First-principles data

Fm-3m Rh(100)/R-3m MgCN2(01-12) junction by r2SCAN+rVV10 → shortest interatomic distance across the interface 2.15 Å, interface dipole 1.50 eV
Fm-3m Pt(111) on C2/m Zn2V2O7(110) by r2SCAN+rVV10 → shortest interatomic distance across the interface 2.07 Å, interface dipole 0.371 eV
R32 Ni3S2(10-11)/Cmcm Ta3N5(001) junction by r2SCAN+rVV10 → shortest interatomic distance across the interface 1.92 Å, interface dipole 0.318 eV
P2_1/m TaS3(10-1)/P6_3mc ZnO(10-10) junction by r2SCAN+rVV10 → shortest interatomic distance across the interface 2.37 Å, interface dipole -0.413 eV
P6/mmm TaB2(0001)/I-42m Cu2ZnSiTe4(103) junction by r2SCAN+rVV10 → shortest interatomic distance across the interface 2.56 Å, interface dipole 0.0484 eV
Fm-3m Al(100)/Ibam SiS2(010) junction by r2SCAN+rVV10 → shortest interatomic distance across the interface 3.36 Å, interface dipole 0.195 eV
P63/mmc Re(0001) on Fm-3m Na2Te(111) by r2SCAN+rVV10 → shortest interatomic distance across the interface 2.81 Å, interface dipole 3.20 eV
Fm-3m Pt(100) on Fd-3m C(100) by r2SCAN+rVV10 → shortest interatomic distance across the interface 2.03 Å
Fm-3m ZrN(100)/P6_3mc GaN(10-10) junction by r2SCAN+rVV10 → shortest interatomic distance across the interface 2.12 Å, interface dipole -2.62 eV
Pa-3 PdAs2(100) on I-42m Ag2ZnSnS4(110), fit 2 by r2SCAN+rVV10 → shortest interatomic distance across the interface 2.30 Å, interface dipole -0.00527 eV
P63/mmc C(0001) on Fm-3m Rb2PbCl6(111) by r2SCAN+rVV10 → shortest interatomic distance across the interface 3.34 Å, interface dipole -1.71 eV
Cmcm ZrSi(010)/P6_3mc InN(11-20) junction by r2SCAN+rVV10 → shortest interatomic distance across the interface 1.80 Å, interface dipole 0.0831 eV